| Crystal | Case | Method | Remark | Result |
|---|---|---|---|---|
| the gas-phase reaction HF + SiH3OSiOSiH3 → SiHF(OSiH3)2 | second reactant: a molecular model of a twofold Si, which is a silylene; surface modeled: silica | PBE0-D3(BJ)//ωB97X-D3(BJ) | not checked against measurements | ΔH‡ (298 K, singlet path, vs. separated reactants) 51.6 kJ/mol |
| gas-phase reaction Si(OiPr)4 + HF → SiF(OiPr)3 + iPrOH | - | PBE0-D3(BJ) | not checked against measurements; the barrier from the reactants' complex may be much higher | single-step enthalpy barrier at 298 K from separated reactants 50.0 kJ/mol; ΔS‡ (298 K, 1 bar), one step, relative to separated reactants -149 J/(mol K) |
| gas-phase reaction SnH3(nPr) → SnH4 + propene | - | ωB97M(2)//PBE0-D3(BJ) | not checked against measurements | single-step enthalpy barrier at 298 K 336.6 kJ/mol |
| gas-phase reaction CH3CH2SH + Si(OCH3)(OSiH3)3 → CH3OH + Si(OSiH3)3(SCH2CH3) | second reactant: a molecular model of a methoxy group; surface modeled: silica | r²SCAN-D4//ωB97X-D3(BJ) | not checked against measurements | ΔH‡ (298 K, singlet path, vs. separated reactants) 106.7 kJ/mol |